* AgPd3Au2Sn8 (No. 6): HSE06 average DOS within approximately ±0.4 eV of the Fermi level 0.313 states/eV per atom
* Au2ZnSiSe2Te2 (No. 5): r2SCAN (remark: doubtful) electron band mass 0.25 m_e
* FeCoPd4Ni10 (No. 12), uniaxially strained by +1% along [010], zero transverse strain: HSE03 average DOS within approximately ±0.4 eV of the Fermi level 0.377 states/eV per atom, electron spin polarization in an energy window around EF -41.57 %, maximum site-projected spin moment 3.405 μ_B
* BaPd5 (No. 216): PBEsol average DOS within approximately ±0.2 eV of the Fermi level 0.758 states/eV per atom